gas-phase reaction Ir(Me-amd)(chd) + NH3 → Ir(NH2)(chd) + HMe-amd, Me-amd: N,N'-dimethylacetamidinato, chd: 1,3-cyclohexadiene by transition-state theory on ωB97M(2)//PBE0-D3(BJ) (remark: not checked against measurements; the saddle lies below the separated products; the reactants first form a complex; the barrier from the reactants' complex may be much higher) → log10 of the pseudo-first-order rate constant in s⁻¹ at 100 Pa of co-reactant and 200 °C -1.9, log10 of the pseudo-first-order rate constant in s⁻¹ at 100 Pa of co-reactant and 300 °C 0.0, log10 of the pseudo-first-order rate constant in s⁻¹ at 100 Pa of co-reactant and 400 °C 1.4
gas-phase reaction Rh(allyl)(cod) + NH3 → Rh(NH2)(cod) + propene, cod: 1,5-cyclooctadiene by transition-state theory on CCSD(T)//PBE0-D3(BJ) (remark: not checked against measurements; the saddle lies below the separated products; the barrier from the reactants' complex may be much higher) → log10 of the pseudo-first-order rate constant in s⁻¹ at 100 Pa of co-reactant and 200 °C -7.0, log10 of the pseudo-first-order rate constant in s⁻¹ at 100 Pa of co-reactant and 300 °C -5.4, log10 of the pseudo-first-order rate constant in s⁻¹ at 100 Pa of co-reactant and 400 °C -4.3